CoPt8 (I4/mmm, tetragonal), (100) surface, 8.2 Å film by DFT (PBEsol) => average DOS within approximately ±0.2 eV of the Fermi level 1.560 states/eV per atom, degree of spin polarisation around E_F -22.80 %, largest local spin magnetic moment μ_spin 2.143 Bohr magnetons
Ca2ZnN2 (I4/mmm, tetragonal), (100) surface, 7.1 Å film by DFT (LDA) => γ_surf 1.5 J/m2
Pt2NiAl3 (R3m) by OFR2 => average DOS within approximately ±0.4 eV of the Fermi level 0.503 states/eV per atom
Sr2Cu4Ga3Sn (P-4m2, tetragonal) by hybrid DFT (HSE06) => ΔH_f -0.3 eV/atom